At the transition-state theory with Eckart tunneling on PW6B95-D3(BJ)//ωB97X-D3(BJ) level, the gas-phase ligand exchange Mo((CH3)3CN)2(N(CH3)2)2 + SiH2Cl2 → MoH((CH3)3CN)2(N(CH3)2) + SiHCl2N(CH3)2 (remark: not checked against measurements; overstated, as the saddle lies below the reactants) shows a log10 of the high-pressure-limit rate constant (cm³ molecule⁻¹ s⁻¹) at 100 °C of -16.3, a log10 of the high-pressure-limit rate constant (cm³ molecule⁻¹ s⁻¹) at 200 °C of -16.5, a log10 of the high-pressure-limit rate constant (cm³ molecule⁻¹ s⁻¹) at 300 °C of -16.6 and a log10 of the high-pressure-limit rate constant (cm³ molecule⁻¹ s⁻¹) at 400 °C of -16.7.

According to transition-state theory with Eckart tunneling on PBE0-D3(BJ)//ωB97X-D3(BJ), the gas-phase abstraction Rh(Me-amd)(CO)2 + CH3 → Rh(CH3NC(CH2)NCH3)(CO)2 + CH4 (Me-amd: N,N'-dimethylacetamidinate) (remark: not checked against measurements) has a log10 of the high-pressure-limit rate constant (cm³ molecule⁻¹ s⁻¹) at 100 °C of -16.8, a log10 of the high-pressure-limit rate constant (cm³ molecule⁻¹ s⁻¹) at 200 °C of -16.3, a log10 of the high-pressure-limit rate constant (cm³ molecule⁻¹ s⁻¹) at 300 °C of -15.8 and a log10 of the high-pressure-limit rate constant (cm³ molecule⁻¹ s⁻¹) at 400 °C of -15.5.

At the transition-state theory with Eckart tunneling on PBE0-D3(BJ)//ωB97X-D3(BJ) level, the vapor-phase ligand metathesis of TiI4 with GeH4 giving TiHI3 and GeH3I (remark: not checked against measurements) shows a log10 of the high-pressure-limit rate constant (cm³ molecule⁻¹ s⁻¹) at 100 °C of -28.5, a log10 of the high-pressure-limit rate constant (cm³ molecule⁻¹ s⁻¹) at 200 °C of -25.1, a log10 of the high-pressure-limit rate constant (cm³ molecule⁻¹ s⁻¹) at 300 °C of -22.9 and a log10 of the high-pressure-limit rate constant (cm³ molecule⁻¹ s⁻¹) at 400 °C of -21.3.

According to transition-state theory with Eckart tunneling on ωB97M-V//ωB97X-D3(BJ), the gas-phase ligand exchange TaH3Cp2 + Al(CH3)3 → TaH3(CH3)Cp + Al(CH3)2Cp (remark: not checked against measurements) has a log10 of the high-pressure-limit rate constant (cm³ molecule⁻¹ s⁻¹) at 100 °C of -38.6, a log10 of the high-pressure-limit rate constant (cm³ molecule⁻¹ s⁻¹) at 200 °C of -33.7, a log10 of the high-pressure-limit rate constant (cm³ molecule⁻¹ s⁻¹) at 300 °C of -30.5 and a log10 of the high-pressure-limit rate constant (cm³ molecule⁻¹ s⁻¹) at 400 °C of -28.3.

At the transition-state theory with Eckart tunneling on r²SCAN-D4//ωB97X-D3(BJ) level, SiH(CH3)3 + GeH2 → CH3Si(CH3)2GeH3 (insertion, gas phase) (remark: the same calculation in ωB97M-V missed its lab check on rates; a lower saddle may exist; overstated, as the saddle lies below the reactants; may be far slower at low pressure) shows a log10 of the high-pressure-limit rate constant (cm³ molecule⁻¹ s⁻¹) at 100 °C of -9.4, a log10 of the high-pressure-limit rate constant (cm³ molecule⁻¹ s⁻¹) at 200 °C of -9.4, a log10 of the high-pressure-limit rate constant (cm³ molecule⁻¹ s⁻¹) at 300 °C of -9.4 and a log10 of the high-pressure-limit rate constant (cm³ molecule⁻¹ s⁻¹) at 400 °C of -9.5.

According to transition-state theory with Eckart tunneling on PW6B95-D3(BJ)//ωB97X-D3(BJ), the gas-phase reaction HfF4 + PH3 → Hf(PH2)F3 + HF (remark: the same calculation in ωB97M-V missed its lab check on rates) has a log10 of the high-pressure-limit rate constant (cm³ molecule⁻¹ s⁻¹) at 100 °C of -32.7, a log10 of the high-pressure-limit rate constant (cm³ molecule⁻¹ s⁻¹) at 200 °C of -28.5, a log10 of the high-pressure-limit rate constant (cm³ molecule⁻¹ s⁻¹) at 300 °C of -25.7 and a log10 of the high-pressure-limit rate constant (cm³ molecule⁻¹ s⁻¹) at 400 °C of -23.7.

At the transition-state theory with Eckart tunneling on PW6B95-D3(BJ)//ωB97X-D3(BJ) level, the gas-phase protolysis SiH3N(CH3)2 + (CH3)2NNH2 → SiH2(N(CH3)2)(NHN(CH3)2) + H2 (remark: the same calculation in ωB97M-V missed its lab check on rates) shows a log10 of the high-pressure-limit rate constant (cm³ molecule⁻¹ s⁻¹) at 100 °C of -35.1, a log10 of the high-pressure-limit rate constant (cm³ molecule⁻¹ s⁻¹) at 200 °C of -31.3, a log10 of the high-pressure-limit rate constant (cm³ molecule⁻¹ s⁻¹) at 300 °C of -28.7 and a log10 of the high-pressure-limit rate constant (cm³ molecule⁻¹ s⁻¹) at 400 °C of -26.8.

At the transition-state theory with Eckart tunneling on r²SCAN-D4//ωB97X-D3(BJ) level, SiH(CH3)3 + SiF2 → CH3Si(CH3)2SiHF2 (insertion, gas phase) (remark: the same calculation in ωB97M-V missed its lab check on rates; may be far slower at low pressure) shows a log10 of the high-pressure-limit rate constant (cm³ molecule⁻¹ s⁻¹) at 100 °C of -23.6, a log10 of the high-pressure-limit rate constant (cm³ molecule⁻¹ s⁻¹) at 200 °C of -21.6, a log10 of the high-pressure-limit rate constant (cm³ molecule⁻¹ s⁻¹) at 300 °C of -20.3 and a log10 of the high-pressure-limit rate constant (cm³ molecule⁻¹ s⁻¹) at 400 °C of -19.3.

According to transition-state theory with Eckart tunneling on PBE0-D3(BJ)//ωB97X-D3(BJ), the gas-phase ligand exchange WH2Cp2 + Al(C2H5)3 → WH(C2H5)Cp2 + AlH(C2H5)2 (remark: not checked against measurements) has a log10 of the high-pressure-limit rate constant (cm³ molecule⁻¹ s⁻¹) at 100 °C of -37.0, a log10 of the high-pressure-limit rate constant (cm³ molecule⁻¹ s⁻¹) at 200 °C of -32.6, a log10 of the high-pressure-limit rate constant (cm³ molecule⁻¹ s⁻¹) at 300 °C of -29.7 and a log10 of the high-pressure-limit rate constant (cm³ molecule⁻¹ s⁻¹) at 400 °C of -27.6.

At the transition-state theory with Eckart tunneling on PBE0-D3(BJ)//ωB97X-D3(BJ) level, the gas-phase Ir(hfac)(CO)2 + CH3OH oxidative addition yielding IrH(CH3O)(hfac)(CO)2 (hfac: hexafluoroacetylacetonate) (remark: the same calculation in ωB97M-V missed its lab check on rates; may be far slower at low pressure) shows a log10 of the high-pressure-limit rate constant (cm³ molecule⁻¹ s⁻¹) at 100 °C of -35.3, a log10 of the high-pressure-limit rate constant (cm³ molecule⁻¹ s⁻¹) at 200 °C of -31.0, a log10 of the high-pressure-limit rate constant (cm³ molecule⁻¹ s⁻¹) at 300 °C of -28.1 and a log10 of the high-pressure-limit rate constant (cm³ molecule⁻¹ s⁻¹) at 400 °C of -26.0.

At the transition-state theory with Eckart tunneling on ωB97M-V//ωB97X-D3(BJ) (ωB97X-V for some structures) level, the gas-phase reaction MoO2(acac)2 + cyclo[NHSiH2NHSiH2] → MoO2(cyclo[NSiH2NHSiH2])(acac) + Hacac (second reactant: a molecular model of a silazane ring of two Si; surface modeled: silicon nitride; Hacac: acetylacetone (enol), acac: acetylacetonate) (remark: not checked against measurements; a structure keeps a stray imaginary mode) shows a log10 of the high-pressure-limit rate constant (cm³ molecule⁻¹ s⁻¹) at 100 °C of -17.2, a log10 of the high-pressure-limit rate constant (cm³ molecule⁻¹ s⁻¹) at 200 °C of -16.9, a log10 of the high-pressure-limit rate constant (cm³ molecule⁻¹ s⁻¹) at 300 °C of -16.6 and a log10 of the high-pressure-limit rate constant (cm³ molecule⁻¹ s⁻¹) at 400 °C of -16.4.

At the transition-state theory with Eckart tunneling on r²SCAN-D4//ωB97X-D3(BJ) level, the O-atom transfer Rh(CH2CHCH2)(CO)2(g) + N2O(g) → RhO(CH2CHCH2)(CO)2(g) + N2(g) (remark: the same calculation in ωB97M-V missed its lab check on rates; part of the path wasn't followed, so the barrier may be higher; a far lower saddle may exist) shows a log10 of the high-pressure-limit rate constant (cm³ molecule⁻¹ s⁻¹) at 100 °C of -36.5, a log10 of the high-pressure-limit rate constant (cm³ molecule⁻¹ s⁻¹) at 200 °C of -31.5, a log10 of the high-pressure-limit rate constant (cm³ molecule⁻¹ s⁻¹) at 300 °C of -28.2 and a log10 of the high-pressure-limit rate constant (cm³ molecule⁻¹ s⁻¹) at 400 °C of -25.9.

According to transition-state theory with Eckart tunneling on r²SCAN-D4//ωB97X-D3(BJ), the gas-phase oxidative addition CoH(PF3)3 + CH3CH2I → CoH(C2H5)I(PF3)3 (remark: the same calculation in ωB97M-V missed its lab check on rates; may be far slower at low pressure; backside and radical paths weren't searched) has a log10 of the high-pressure-limit rate constant (cm³ molecule⁻¹ s⁻¹) at 100 °C of -18.4, a log10 of the high-pressure-limit rate constant (cm³ molecule⁻¹ s⁻¹) at 200 °C of -17.9, a log10 of the high-pressure-limit rate constant (cm³ molecule⁻¹ s⁻¹) at 300 °C of -17.5 and a log10 of the high-pressure-limit rate constant (cm³ molecule⁻¹ s⁻¹) at 400 °C of -17.2.

According to transition-state theory with Eckart tunneling on PW6B95-D3(BJ)//ωB97X-D3(BJ), the O-atom transfer CoCl2(g) + N2O(g) → CoOCl2(g) + N2(g) (remark: the same calculation in ωB97M-V missed its lab check on rates; a far lower saddle may exist) has a log10 of the high-pressure-limit rate constant (cm³ molecule⁻¹ s⁻¹) at 100 °C of -32.5, a log10 of the high-pressure-limit rate constant (cm³ molecule⁻¹ s⁻¹) at 200 °C of -28.0, a log10 of the high-pressure-limit rate constant (cm³ molecule⁻¹ s⁻¹) at 300 °C of -25.1 and a log10 of the high-pressure-limit rate constant (cm³ molecule⁻¹ s⁻¹) at 400 °C of -23.0.

According to transition-state theory with Eckart tunneling on r²SCAN-D4//ωB97X-D3(BJ), the gas-phase protolysis Pt(MeCp)(CH3)2I + HI → Pt(MeCp)(CH3)I2 + CH4 (remark: the same calculation in ωB97M-V missed its lab check on rates) has a log10 of the high-pressure-limit rate constant (cm³ molecule⁻¹ s⁻¹) at 100 °C of -26.4, a log10 of the high-pressure-limit rate constant (cm³ molecule⁻¹ s⁻¹) at 200 °C of -23.8, a log10 of the high-pressure-limit rate constant (cm³ molecule⁻¹ s⁻¹) at 300 °C of -22.1 and a log10 of the high-pressure-limit rate constant (cm³ molecule⁻¹ s⁻¹) at 400 °C of -20.9.

According to transition-state theory with Eckart tunneling on PBE0-D3(BJ)//ωB97X-D3(BJ), the gas-phase protolysis Sn(CH3)2Cl2 + HCl → Sn(CH3)Cl3 + CH4 (remark: the same calculation in ωB97M-V missed its lab check on rates) has a log10 of the high-pressure-limit rate constant (cm³ molecule⁻¹ s⁻¹) at 100 °C of -27.6, a log10 of the high-pressure-limit rate constant (cm³ molecule⁻¹ s⁻¹) at 200 °C of -24.6, a log10 of the high-pressure-limit rate constant (cm³ molecule⁻¹ s⁻¹) at 300 °C of -22.6 and a log10 of the high-pressure-limit rate constant (cm³ molecule⁻¹ s⁻¹) at 400 °C of -21.2.

At the transition-state theory with Eckart tunneling on r²SCAN-D4//ωB97X-D3(BJ) level, the gas-phase ligand exchange TaH3Br2 + SiH4 → TaH4Br + SiH3Br (remark: not checked against measurements) shows a log10 of the high-pressure-limit rate constant (cm³ molecule⁻¹ s⁻¹) at 100 °C of -26.5, a log10 of the high-pressure-limit rate constant (cm³ molecule⁻¹ s⁻¹) at 200 °C of -22.7, a log10 of the high-pressure-limit rate constant (cm³ molecule⁻¹ s⁻¹) at 300 °C of -20.7 and a log10 of the high-pressure-limit rate constant (cm³ molecule⁻¹ s⁻¹) at 400 °C of -19.6.

At the transition-state theory with Eckart tunneling on PBE0-D3(BJ)//ωB97X-D3(BJ) level, SiH(CH3)3 + SiCl2 → CH3Si(CH3)2SiHCl2 (insertion, gas phase) (remark: the same calculation in ωB97M-V missed its lab check on rates; may be far slower at low pressure) shows a log10 of the high-pressure-limit rate constant (cm³ molecule⁻¹ s⁻¹) at 100 °C of -18.6, a log10 of the high-pressure-limit rate constant (cm³ molecule⁻¹ s⁻¹) at 200 °C of -17.8, a log10 of the high-pressure-limit rate constant (cm³ molecule⁻¹ s⁻¹) at 300 °C of -17.2 and a log10 of the high-pressure-limit rate constant (cm³ molecule⁻¹ s⁻¹) at 400 °C of -16.8.

At the transition-state theory with Eckart tunneling on r²SCAN-D4//ωB97X-D3(BJ) level, the gas-phase protolysis TiFI3 + HI → TiI4 + HF (remark: the same calculation in ωB97M-V missed its lab check on rates) shows a log10 of the high-pressure-limit rate constant (cm³ molecule⁻¹ s⁻¹) at 100 °C of -22.4, a log10 of the high-pressure-limit rate constant (cm³ molecule⁻¹ s⁻¹) at 200 °C of -20.6, a log10 of the high-pressure-limit rate constant (cm³ molecule⁻¹ s⁻¹) at 300 °C of -19.4 and a log10 of the high-pressure-limit rate constant (cm³ molecule⁻¹ s⁻¹) at 400 °C of -18.5.

According to transition-state theory with Eckart tunneling on r²SCAN-D4//ωB97X-D3(BJ), the gas-phase ligand exchange Rh(EtCp)(cod) + AlH3 → RhH(cod) + AlH2(EtCp) (cod: 1,5-cyclooctadiene) (remark: not checked against measurements; in ωB97M-V at 300 °C it's limited by the products' separation, so only an upper bound; one step's saddle wasn't found in DFT) has a log10 of the high-pressure-limit rate constant (cm³ molecule⁻¹ s⁻¹) at 100 °C of -23.0, a log10 of the high-pressure-limit rate constant (cm³ molecule⁻¹ s⁻¹) at 200 °C of -19.5, a log10 of the high-pressure-limit rate constant (cm³ molecule⁻¹ s⁻¹) at 300 °C of -17.1 and a log10 of the high-pressure-limit rate constant (cm³ molecule⁻¹ s⁻¹) at 400 °C of -15.5.

According to transition-state theory with Eckart tunneling on ωB97M-V//ωB97X-D3(BJ), the gas-phase reaction Mo(CH2CHCH2)4 + N2H4 → Mo(CH2CHCH2)3(NH2NH) + CH3CHCH2 (remark: this method missed its lab check on rates) has a log10 of the high-pressure-limit rate constant (cm³ molecule⁻¹ s⁻¹) at 100 °C of -28.2, a log10 of the high-pressure-limit rate constant (cm³ molecule⁻¹ s⁻¹) at 200 °C of -25.3, a log10 of the high-pressure-limit rate constant (cm³ molecule⁻¹ s⁻¹) at 300 °C of -23.4 and a log10 of the high-pressure-limit rate constant (cm³ molecule⁻¹ s⁻¹) at 400 °C of -21.9.

According to transition-state theory with Eckart tunneling on r²SCAN-D4//ωB97X-D3(BJ), the vapor-phase ligand metathesis of SiH2I2 with BBr3 giving SiHBrI2 and BHBr2 (remark: not checked against measurements) has a log10 of the high-pressure-limit rate constant (cm³ molecule⁻¹ s⁻¹) at 100 °C of -25.6, a log10 of the high-pressure-limit rate constant (cm³ molecule⁻¹ s⁻¹) at 200 °C of -23.5, a log10 of the high-pressure-limit rate constant (cm³ molecule⁻¹ s⁻¹) at 300 °C of -22.2 and a log10 of the high-pressure-limit rate constant (cm³ molecule⁻¹ s⁻¹) at 400 °C of -21.2.

According to transition-state theory with Eckart tunneling on r²SCAN-D4//ωB97X-D3(BJ), the gas-phase protolysis W((CH3)3CN)2(N(CH3)2)2 + CH3OH → W((CH3)3CN)2(N(CH3)2)(CH3O) + HN(CH3)2 (remark: the same calculation in ωB97M-V missed its lab check on rates) has a log10 of the high-pressure-limit rate constant (cm³ molecule⁻¹ s⁻¹) at 100 °C of -15.9, a log10 of the high-pressure-limit rate constant (cm³ molecule⁻¹ s⁻¹) at 200 °C of -15.9, a log10 of the high-pressure-limit rate constant (cm³ molecule⁻¹ s⁻¹) at 300 °C of -15.7 and a log10 of the high-pressure-limit rate constant (cm³ molecule⁻¹ s⁻¹) at 400 °C of -15.6.

According to transition-state theory with Eckart tunneling on PBE0-D3(BJ)//ωB97X-D3(BJ), the gas-phase reaction WO2(OH)Cl + H2O → WO2(OH)2 + HCl (remark: the same calculation in ωB97M-V missed its lab check on rates) has a log10 of the high-pressure-limit rate constant (cm³ molecule⁻¹ s⁻¹) at 100 °C of -18.9, a log10 of the high-pressure-limit rate constant (cm³ molecule⁻¹ s⁻¹) at 200 °C of -17.9, a log10 of the high-pressure-limit rate constant (cm³ molecule⁻¹ s⁻¹) at 300 °C of -17.1 and a log10 of the high-pressure-limit rate constant (cm³ molecule⁻¹ s⁻¹) at 400 °C of -16.5.

At the transition-state theory with Eckart tunneling on ωB97M-V//ωB97X-D3(BJ) level, the ligand exchange Ti(N(CH3)2)4 + SiH2Cl2 → TiH(N(CH3)2)3 + SiHCl2N(CH3)2 in the gas phase (remark: not checked against measurements) shows a log10 of the high-pressure-limit rate constant (cm³ molecule⁻¹ s⁻¹) at 100 °C of -19.8, a log10 of the high-pressure-limit rate constant (cm³ molecule⁻¹ s⁻¹) at 200 °C of -19.1, a log10 of the high-pressure-limit rate constant (cm³ molecule⁻¹ s⁻¹) at 300 °C of -18.7 and a log10 of the high-pressure-limit rate constant (cm³ molecule⁻¹ s⁻¹) at 400 °C of -18.3.

At the transition-state theory with Eckart tunneling on ωB97M-V//ωB97X-D3(BJ) level, Ru(CH2CHCH2)2(cod)(g) + Si2H6(g) → RuH(CH2CHCH2)(cod)(g) + CH2CHCH2SiH2SiH3(g) (cod: 1,5-cyclooctadiene) (remark: not checked against measurements) shows a log10 of the high-pressure-limit rate constant (cm³ molecule⁻¹ s⁻¹) at 100 °C of -29.9, a log10 of the high-pressure-limit rate constant (cm³ molecule⁻¹ s⁻¹) at 200 °C of -26.6, a log10 of the high-pressure-limit rate constant (cm³ molecule⁻¹ s⁻¹) at 300 °C of -24.5 and a log10 of the high-pressure-limit rate constant (cm³ molecule⁻¹ s⁻¹) at 400 °C of -23.0.

At the transition-state theory with Eckart tunneling on ωB97M-V//ωB97X-D3(BJ) level, the gas-phase abstraction Co(Me-amd)2 + CH3 → Co(CH3NC(CH2)NCH3)(Me-amd) + CH4 (Me-amd: N,N'-dimethylacetamidinate) (remark: not checked against measurements) shows a log10 of the high-pressure-limit rate constant (cm³ molecule⁻¹ s⁻¹) at 100 °C of -18.4, a log10 of the high-pressure-limit rate constant (cm³ molecule⁻¹ s⁻¹) at 200 °C of -17.4, a log10 of the high-pressure-limit rate constant (cm³ molecule⁻¹ s⁻¹) at 300 °C of -16.6 and a log10 of the high-pressure-limit rate constant (cm³ molecule⁻¹ s⁻¹) at 400 °C of -16.0.

At the transition-state theory with Eckart tunneling on r²SCAN-D4//ωB97X-D3(BJ) level, the gas-phase reaction Ta(CH3)2Cl2I + HI → Ta(CH3)Cl2I2 + CH4 (remark: the same calculation in ωB97M-V missed its lab check on rates) shows a log10 of the high-pressure-limit rate constant (cm³ molecule⁻¹ s⁻¹) at 100 °C of -18.7, a log10 of the high-pressure-limit rate constant (cm³ molecule⁻¹ s⁻¹) at 200 °C of -17.7, a log10 of the high-pressure-limit rate constant (cm³ molecule⁻¹ s⁻¹) at 300 °C of -17.1 and a log10 of the high-pressure-limit rate constant (cm³ molecule⁻¹ s⁻¹) at 400 °C of -16.6.

At the transition-state theory with Eckart tunneling on PW6B95-D3(BJ)//ωB97X-D3(BJ) level, the gas-phase ligand exchange Ti(CH3)2CpCl + Al(CH3)3 → Ti(CH3)3Cp + Al(CH3)2Cl (remark: not checked against measurements; overstated, as the saddle lies below the reactants) shows a log10 of the high-pressure-limit rate constant (cm³ molecule⁻¹ s⁻¹) at 100 °C of -13.3, a log10 of the high-pressure-limit rate constant (cm³ molecule⁻¹ s⁻¹) at 200 °C of -12.7, a log10 of the high-pressure-limit rate constant (cm³ molecule⁻¹ s⁻¹) at 300 °C of -13.0 and a log10 of the high-pressure-limit rate constant (cm³ molecule⁻¹ s⁻¹) at 400 °C of -13.4.

According to transition-state theory with Eckart tunneling on ωB97M-V//ωB97X-D3(BJ) (ωB97X-V for some structures), the gas-phase ligand exchange Ru(acac)2(CO)2 + Al(CH3)3 → Ru(acac)(CH3)(CO)2 + Al(acac)(CH3)2 (acac: acetylacetonate) (remark: not checked against measurements) has a log10 of the high-pressure-limit rate constant (cm³ molecule⁻¹ s⁻¹) at 100 °C of -18.4, a log10 of the high-pressure-limit rate constant (cm³ molecule⁻¹ s⁻¹) at 200 °C of -17.8, a log10 of the high-pressure-limit rate constant (cm³ molecule⁻¹ s⁻¹) at 300 °C of -17.4 and a log10 of the high-pressure-limit rate constant (cm³ molecule⁻¹ s⁻¹) at 400 °C of -17.0.

According to transition-state theory with Eckart tunneling on PBE0-D3(BJ)//ωB97X-D3(BJ), the gas-phase reaction HfI4 + Si(OH)(CH3)(OSiH3)2 → Hf(OSi(CH3)(OSiH3)2)I3 + HI (second reactant: a molecular model of a silanol beside a methyl; surface modeled: a low-k organosilicate) (remark: not checked against measurements; another of the model's groups binds in the highest saddle, which may lie too low; overstated, as the saddle lies below the reactants) has a log10 of the high-pressure-limit rate constant (cm³ molecule⁻¹ s⁻¹) at 100 °C of -14.5, a log10 of the high-pressure-limit rate constant (cm³ molecule⁻¹ s⁻¹) at 200 °C of -15.1, a log10 of the high-pressure-limit rate constant (cm³ molecule⁻¹ s⁻¹) at 300 °C of -15.4 and a log10 of the high-pressure-limit rate constant (cm³ molecule⁻¹ s⁻¹) at 400 °C of -15.5.

According to transition-state theory with Eckart tunneling on ωB97M-V//ωB97X-D3(BJ), the gas-phase ligand exchange WH2Cp2 + AlI3 → WHCp2I + AlHI2 (remark: not checked against measurements; the pair may be trapped as a complex) has a log10 of the high-pressure-limit rate constant (cm³ molecule⁻¹ s⁻¹) at 100 °C of -20.7, a log10 of the high-pressure-limit rate constant (cm³ molecule⁻¹ s⁻¹) at 200 °C of -19.8, a log10 of the high-pressure-limit rate constant (cm³ molecule⁻¹ s⁻¹) at 300 °C of -19.1 and a log10 of the high-pressure-limit rate constant (cm³ molecule⁻¹ s⁻¹) at 400 °C of -18.7.